Simulation summary

With DFT-r2SCAN, we obtain for the (110) surface plane of TaRhAl$_{2}$ in P4/mmm (film thickness 16.5 Å) a mean distance to the nearest neighbour of 2.604 Å, a distance between the film's outermost nuclei of 14.57 Å and a shortest distance between two atoms of 2.519 Å.